With DFT (PBE), we obtain for a sheet of Ga3TeSe2 (remark: doubtful: the cell and its end members may not have kept one structure) an enthalpy of mixing from the two-dimensional end members GaSe and GaTe of the same structure type of 5.425 meV per atom.